DFT results

crystal, case, theory, remark, average effective coordination number (ECN) of aluminum atoms, average bond length d_avg at the Al site [Å], mean Al Bader charge [e], nearest-neighbor Al–Al distance [Å], minimum distance r_min from Al to the O vacancy site [Å], average change in the vectors between bonded atoms far from any dopant [Å]
a free-standing (001) film of 6 cation layers cut from monoclinic (P21/c) ZrO2, "2×1 cell, bare, doped with 2 Al for Zr and 1 O vacancy per 54 Å² cell, dopants in the second cation layer", r2SCAN+rVV10, not checked against measurements, 4.8, 1.845, 2.50, 3.28, 2.57, 0.04